First-principles data

rev-vdW-DF2 gives MgAu2F12 in P-4m2 a calculated direct gap Eg,dir of 1.336 eV. TPSSh gives In2Si2O7 in P21/m (+1.5% uniaxial strain along [100]) a calculated direct gap Eg,dir of 3.712 eV. hybrid DFT (HSE06) gives Pb2Ga2O5 in Immm a calculated direct gap Eg,dir of 3.128 eV. r2SCAN0 predicts that Cs2SnO2 in P-1 has a calculated direct gap Eg,dir of 3.181 eV. hybrid DFT (HSE06) gives ordered LiBa0.5Sr0.25Ca0.25P in C2/m a calculated direct gap Eg,dir of 1.686 eV. PBEsol+D3 gives K2MgGeS4 in I-42m a calculated direct gap Eg,dir of 2.770 eV. When ZnS (zinc blende, F-43m) is measured, the band gap is 3.68 eV (direct, bulk). BEEF-vdW gives ZnS in P3m1 a calculated direct gap Eg,dir of 2.311 eV. HISS predicts that C10H18Br2N4S2Sn in P-1 (uniaxial [010] strain of -2.4%) (remark: doubtful: the cells may differ in a second way, such as a distortion that only some of them made, so their differences needn't come from the stated change) has a calculated direct gap Eg,dir of 4.935 eV and a reciprocal of the direction-averaged inverse hole effective mass of 2.717 mₑ. TPSS gives orthorhombic CsPbBr3 in Pnma a calculated direct gap Eg,dir of 3.184 eV. hybrid DFT (HSE06) predicts that TiMnO4 in P21/c (-2% equibiaxial strain in (001)) has a calculated direct gap Eg,dir of 2.281 eV and a highest spin magnetic moment among all atomic sites of 2.874 μB. HSE06+D3 predicts that C4H10 in P21/c (at 1 GPa) has a calculated direct gap Eg,dir of 8.773 eV. hybrid DFT (HSE06) predicts that BaSiO3 in R-3m has a calculated direct gap Eg,dir of 5.672 eV and a reciprocal of the direction-averaged inverse hole effective mass of 1.853 mₑ. DFT (r2SCAN) predicts that Rb2SrSn2S4 in C2/m (+1% biaxial strain in the (001) plane) has a calculated direct gap Eg,dir of 1.223 eV. r2SCAN+D3(BJ) predicts that C3H3IO2 in Cmce (under 2 GPa pressure) has a calculated direct gap Eg,dir of 2.611 eV. evGW@r2SCAN gives ordered Si0.5Sn0.5 in I-4 (+0.8% equibiaxial strain in (001)) a calculated direct gap Eg,dir of 1.506 eV. hybrid DFT (HSE06) gives CaZnCdSeO6 in R3 (remark: doubtful: the cells may differ in a second way, such as a distortion that only some of them made, so their differences needn't come from the stated change) a calculated direct gap Eg,dir of 3.506 eV.